Simulation summary

According to r2SCAN + T-matrix and Boltzmann transport, substitutional sulfur on the arsenic site (S_As) in zinc-blende GaAs (charge +1, no free-carrier scattering, 1e20 defects/cm³) (remark: this method missed its lab check on dopants that give free carriers; the defect's scattering is probably a little low) has a κ_L (300 K, defect IFC perturbation only) of 38.2 W/(m K).

At the PBEsol (partly with r2SCAN force constants) + T-matrix and Boltzmann transport level, substitutional zinc on the aluminum site (Zn_Al) in zinc-blende AlAs in F-43m (charge -1, no free-carrier scattering, 1e20 defects/cm³) (remark: the same calculation in r2SCAN missed its lab check on dopants that give free carriers; the defect's scattering is probably a little low) shows a κ_L (300 K, defect IFC perturbation only) of 60.2 W/(m K).

At the r2SCAN + T-matrix and Boltzmann transport level, substitutional copper on the indium site (Cu_In) in bixbyite In2O3 in Ia-3 (S6-symmetric In site, charge +2, no free-carrier scattering, 1e20 defects/cm³) (remark: this method missed its lab check on dopants that give free carriers; the defect's scattering is probably a little low; sensitive to a small gap between the defect's levels) shows a κ_lat at 300 K with boundary scattering (L = 20 nm) of 3.49 W/(m K), a κ_lat at 300 K with boundary scattering (L = 100 nm) of 5.76 W/(m K) and a κ_lat at 300 K with boundary scattering (L = 1000 nm) of 9.65 W/(m K).

According to HSE06 (partly with r2SCAN force constants) + T-matrix and Boltzmann transport, substitutional germanium on the antimony site (Ge_Sb) in AlSb in F-43m (charge -1, no free-carrier scattering, 1e20 defects/cm³) (remark: the same calculation in r2SCAN missed its lab check on dopants that give free carriers; the defect's scattering is probably a little low) has a κ_L (300 K, defect IFC perturbation only) of 60.5 W/(m K).

According to r2SCAN + T-matrix and Boltzmann transport, substitutional sulfur on the phosphorus site (S_P) in zinc-blende AlP in F-43m (charge +1, no free-carrier scattering) (remark: this method missed its lab check on dopants that give free carriers; the defect's scattering is probably a little low) has a lattice thermal conductivity at 300 K for a defect concentration of 1 × 10¹⁷ cm⁻³ of 106 W/(m K), a κ_L at 300 K with 1 × 10¹⁸ defects/cm³ of 106 W/(m K), a lattice heat conductivity for 1 × 10¹⁹ defects per cubic centimeter at 300 K of 105 W/(m K), a κ_latt(300 K) at a defect concentration of 1×10²⁰ cm⁻³ of 98.0 W/(m K) and a phonon heat conductivity for 1 × 10²¹ defects per cubic centimeter at 300 K of 69.5 W/(m K).

According to r2SCAN + Boltzmann transport (3- and 4-phonon and isotope scattering), 4H-SiC (4H polytype) (remark: not checked against measurements) has a lattice thermal conductivity perpendicular to the c axis at 300 K of 459 W/(m K) and a lattice thermal conductivity along the c axis at 300 K of 368 W/(m K). As measured, SiC (P63mc) has a thermal conductivity of 345 W/(m K) (4H, single crystal, along c, 300 K, semi-insulating).

At the r2SCAN + T-matrix and Boltzmann transport level, substitutional phosphorus on the magnesium site (P_Mg) in MgO in Fm-3m (charge +1, no free-carrier scattering, 1e20 defects/cm³) (remark: this method missed its lab check on dopants that give free carriers; the defect's scattering is probably a little low) shows a κ_L (300 K, defect IFC perturbation only) of 40.2 W/(m K).

At the PBEsol (partly with r2SCAN force constants) + T-matrix and Boltzmann transport level, substitutional nitrogen on the oxygen site (N_O) in α-Ga2O3 (charge -1, no free-carrier scattering, 1e20 defects/cm³, averaged over directions) (remark: the same calculation in r2SCAN missed its lab check on dopants that give free carriers; the defect's scattering is probably a little low) shows a κ_lat at 300 K with boundary scattering (L = 20 nm) of 5.60 W/(m K), a κ_lat at 300 K with boundary scattering (L = 100 nm) of 8.63 W/(m K) and a κ_lat at 300 K with boundary scattering (L = 1000 nm) of 12.6 W/(m K).

According to HSE06 (partly with r2SCAN force constants) + T-matrix and Boltzmann transport, substitutional sulfur on the phosphorus site (S_P) in ZB InP (charge +1, no free-carrier scattering) (remark: the same calculation in r2SCAN missed its lab check on dopants that give free carriers; the defect's scattering is probably a little low) has a lattice thermal conductivity at 300 K for a defect concentration of 1 × 10¹⁷ cm⁻³ of 71.7 W/(m K), a κ_L at 300 K with 1 × 10¹⁸ defects/cm³ of 71.3 W/(m K), a lattice heat conductivity for 1 × 10¹⁹ defects per cubic centimeter at 300 K of 67.9 W/(m K), a κ_latt(300 K) at a defect concentration of 1×10²⁰ cm⁻³ of 50.3 W/(m K) and a phonon heat conductivity for 1 × 10²¹ defects per cubic centimeter at 300 K of 24.3 W/(m K).

According to r2SCAN + T-matrix and Boltzmann transport, substitutional arsenic on the nitrogen site (As_N) in wurtzite AlN (charge +2, 2 unpaired electrons, no free-carrier scattering, 1e20 defects/cm³, averaged over directions) (remark: this method missed its lab check on dopants that give free carriers; the defect's scattering is probably a little low; leaves out scattering by the defect's spin or reorientation; rough, as its electronic state depends on the k-points) has a κ_L (300 K, defect IFC perturbation only) of 89.9 W/(m K).

At the HSE06 (partly with r2SCAN force constants) + T-matrix and Boltzmann transport level, substitutional titanium on the hafnium site (Ti_Hf) in monoclinic HfO2 in P21/c (neutral, 1e20 defects/cm³, axes a < b < c) (remark: the same calculation in r2SCAN missed its lab check; the host's anharmonic force constants fit less well than usual) shows a κ_L along a at 300 K of 12.4 W/(m K), a phonon thermal conductivity in the b direction at 300 K of 13.2 W/(m K) and a lattice thermal conductivity κ_L along c* at 300 K of 10.6 W/(m K).

According to PBEsol (partly with r2SCAN force constants) + T-matrix and Boltzmann transport, Si on Al's site in alpha-Al2O3 in R-3c (charge -1, no free-carrier scattering, 1e20 defects/cm³, averaged over directions) (remark: the same calculation in r2SCAN missed its lab check on dopants that give free carriers; rough, as a distortion around the defect is nearly unstable) has a lattice thermal conductivity κ_L at 300 K in the mass-only approximation for defect scattering of 36.5 W/(m K).

At the HSE06 (partly with r2SCAN force constants) + T-matrix and Boltzmann transport level, substitutional chlorine on the nitrogen site (Cl_N) in hexagonal GaN (charge +2, no free-carrier scattering, averaged over directions) (remark: the same calculation in r2SCAN missed its lab check on dopants that give free carriers; the defect's scattering is probably a little low) shows a lattice thermal conductivity at 300 K for a defect concentration of 1 × 10¹⁷ cm⁻³ of 238 W/(m K), a κ_L at 300 K with 1 × 10¹⁸ defects/cm³ of 235 W/(m K), a lattice heat conductivity for 1 × 10¹⁹ defects per cubic centimeter at 300 K of 207 W/(m K), a κ_latt(300 K) at a defect concentration of 1×10²⁰ cm⁻³ of 123 W/(m K) and a phonon heat conductivity for 1 × 10²¹ defects per cubic centimeter at 300 K of 52.2 W/(m K).

According to PBEsol (partly with r2SCAN force constants) + T-matrix and Boltzmann transport, an aluminum substitutional (Al_C) in C in Fd-3m (charge +1, 2 unpaired electrons, no free-carrier scattering, 1e20 defects/cm³) (remark: the same calculation in r2SCAN missed its lab check on dopants that give free carriers; leaves out scattering by the defect's spin or reorientation; rough, as its spin state depends on the k-points) has a lattice thermal conductivity κ_L at 300 K in the mass-only approximation for defect scattering of 1110 W/(m K) and a κ_L (300 K, defect IFC perturbation only) of 717 W/(m K).

At the PBEsol (partly with r2SCAN force constants) + T-matrix and Boltzmann transport level, substitutional tin on the gallium site (Sn_Ga) in cubic GaP (charge +1, no free-carrier scattering) (remark: the same calculation in r2SCAN missed its lab check on dopants that give free carriers; the defect's scattering is probably a little low) shows a lattice thermal conductivity at 300 K for a defect concentration of 1 × 10¹⁷ cm⁻³ of 96.8 W/(m K), a κ_L at 300 K with 1 × 10¹⁸ defects/cm³ of 95.5 W/(m K), a lattice heat conductivity for 1 × 10¹⁹ defects per cubic centimeter at 300 K of 85.5 W/(m K), a κ_latt(300 K) at a defect concentration of 1×10²⁰ cm⁻³ of 54.4 W/(m K) and a phonon heat conductivity for 1 × 10²¹ defects per cubic centimeter at 300 K of 24.6 W/(m K).

At the r2SCAN + T-matrix and Boltzmann transport level, Sn on Ge's site in zinc-blende GeSi in F-43m (ordered model, neutral, 1e20 defects/cm³) (remark: this method missed its lab check; the real, disordered material conducts heat much less well) shows a lattice thermal conductivity κ_L at 300 K in the mass-only approximation for defect scattering of 81.9 W/(m K) and a κ_L (300 K, defect IFC perturbation only) of 112 W/(m K).

According to r2SCAN + T-matrix and Boltzmann transport, an interstitial sodium atom (Na_i) in c-BN (charge +1, no free-carrier scattering, 1e20 defects/cm³) (remark: this method missed its lab check on dopants that give free carriers; the defect's scattering is probably a little low) has a κ_lat at 300 K with boundary scattering (L = 20 nm) of 48.0 W/(m K), a κ_lat at 300 K with boundary scattering (L = 100 nm) of 99.6 W/(m K) and a κ_lat at 300 K with boundary scattering (L = 1000 nm) of 170 W/(m K).

According to r2SCAN + T-matrix and Boltzmann transport, substitutional arsenic on the zinc site (As_Zn) in zincite (ZnO) (charge +3, no free-carrier scattering, 1e20 defects/cm³, averaged over directions) (remark: this method missed its lab check on dopants that give free carriers) has a lattice thermal conductivity κ_L at 300 K in the mass-only approximation for defect scattering of 47.7 W/(m K).

At the HSE06 (partly with r2SCAN force constants) + T-matrix and Boltzmann transport level, interstitial C in diamond-cubic Ge in Fd-3m (charge +1, 1 unpaired electron, no free-carrier scattering, 1e20 defects/cm³) (remark: the same calculation in r2SCAN missed its lab check on dopants that give free carriers; leaves out scattering by the defect's spin or reorientation; rough, as its electronic state depends on the k-points) shows a κ_lat at 300 K with boundary scattering (L = 20 nm) of 6.90 W/(m K), a κ_lat at 300 K with boundary scattering (L = 100 nm) of 12.9 W/(m K) and a κ_lat at 300 K with boundary scattering (L = 1000 nm) of 20.4 W/(m K).

According to r2SCAN + T-matrix and Boltzmann transport, a silver substitutional (Ag_Si) in Si-I (charge +1, no free-carrier scattering, 1e20 defects/cm³) (remark: this method missed its lab check on dopants that give free carriers; may not be converged in the phonon mesh; rough, as its electronic state depends on the k-points; sensitive to a small gap between the defect's levels) has a lattice thermal conductivity κ_L at 300 K in the mass-only approximation for defect scattering of 81.0 W/(m K) and a κ_L (300 K, defect IFC perturbation only) of 48.0 W/(m K).

According to r2SCAN + T-matrix and Boltzmann transport, substitutional vanadium on the tin site in rutile SnO2 (charge +1, no free-carrier scattering, 1e20 defects/cm³) (remark: this method missed its lab check on dopants that give free carriers; the defect's scattering is probably a little low; the change in the bonds probably reaches beyond the atoms calculated) has a lattice thermal conductivity perpendicular to the c axis at 300 K of 32.1 W/(m K) and a lattice thermal conductivity along the c axis at 300 K of 45.2 W/(m K).

According to HSE06 (partly with r2SCAN force constants) + T-matrix and Boltzmann transport, Zr on In's site in ZnInGaO4 in R3m (ordered model, charge +1, no free-carrier scattering, averaged over directions) (remark: the same calculation in r2SCAN missed its lab check on dopants that give free carriers; the defect's scattering is probably a little low; the change in the bonds probably reaches beyond the atoms calculated; the real, disordered material conducts heat much less well) has a lattice thermal conductivity at 300 K for a defect concentration of 1 × 10¹⁷ cm⁻³ of 25.4 W/(m K), a κ_L at 300 K with 1 × 10¹⁸ defects/cm³ of 25.4 W/(m K), a lattice heat conductivity for 1 × 10¹⁹ defects per cubic centimeter at 300 K of 25.1 W/(m K), a κ_latt(300 K) at a defect concentration of 1×10²⁰ cm⁻³ of 23.5 W/(m K) and a phonon heat conductivity for 1 × 10²¹ defects per cubic centimeter at 300 K of 17.4 W/(m K).

At the PBEsol (partly with r2SCAN force constants) + T-matrix and Boltzmann transport level, In on Ga's site in zinc-blende GaSb in F-43m (neutral, 1e20 defects/cm³) (remark: the same calculation in r2SCAN missed its lab check; the host's gap nearly or wholly closes in this functional) shows a κ_lat at 300 K with boundary scattering (L = 20 nm) of 3.65 W/(m K), a κ_lat at 300 K with boundary scattering (L = 100 nm) of 7.42 W/(m K) and a κ_lat at 300 K with boundary scattering (L = 1000 nm) of 13.9 W/(m K).

At the r2SCAN + T-matrix and Boltzmann transport level, substitutional hafnium on the boron site (Hf_B) in zinc-blende BP in F-43m (charge +1, Hf relaxed off the site, no free-carrier scattering, 1e20 defects/cm³) (remark: this method missed its lab check on dopants that give free carriers) shows a κ_lat at 300 K with boundary scattering (L = 20 nm) of 23.4 W/(m K), a κ_lat at 300 K with boundary scattering (L = 100 nm) of 45.0 W/(m K) and a κ_lat at 300 K with boundary scattering (L = 1000 nm) of 63.4 W/(m K).